First-principles data

compound	symmetry	theory	result
CeCo4P2	Cmmm	r²SCAN	density 7.56 g/cm³; cohesive energy 4.86 eV/atom; states at Fermi level 0.902 per eV per atom
intermetallic TmMg9	P4/m, tetragonal	r²SCAN	density 2.77 g/cm³; energy above competing phases 37 meV/atom; states at Fermi level 0.53 per eV per atom